Computed values

[r2SCAN meta-GGA] YFe2GeSi (I4mm) (remark: doubtful: it relaxed to a cell whose proportions differ from the given one's by over 8%; without LO-TO splitting): ω_max(Γ) = 375 cm⁻¹
[GGA-PBEsol] Ru4Zn3NiP4 (P-43m): bulk modulus B = 194 GPa
[r2SCAN+rVV10] Mg2HgZn5Te8 (P3m1): directionally averaged hole effective mass (harmonic mean) = 0.300 m_0
[SG4] Ta4N3 (I4/mmm): calculated energy band gap = 0.00 eV
[r2SCAN+D3(BJ)-ATM] Ca6SeTeS4 (C2): directionally averaged hole effective mass (harmonic mean) = 0.505 m_0, mixing enthalpy with respect to C2/m Ca6SeTe5 and C2/m Ca6SeS5 = 33.25 meV atom⁻¹
[PET-OMat-S+D3(BJ) (machine-learned potential)] SbNS2Cl6 (Immm), at p = 0.5 GPa: lowest zone-center optical phonon frequency (negative if imaginary) = -44.01 cm⁻¹
[HSE06 hybrid DFT] Pd2CdZn6 (P-62m) (remark: doubtful: it includes the strain energy of another functional's geometry): E_form = -0.27 eV atom⁻¹
[GGA-PBEsol] chalcopyrite silver gallium ditelluride, +2.4% [100]/[001] shear strain: lowest zone-center optical phonon frequency (negative if imaginary) = 31.04 cm⁻¹
[r2SCAN meta-GGA] Rb2SnCl2I4 (C2/m): E_form = -1.36 eV atom⁻¹
[DSH] AgZn3InS5 (P1), at 2 GPa: calculated energy band gap = 3.07 eV
[r2SCAN+SOC] Ga3AlAsP3 (Pm): E_form = -0.55 eV atom⁻¹
[MACE-MPA-0 (machine-learned potential)] Cu2GaAlTe4 (I-4): bulk modulus B = 49 GPa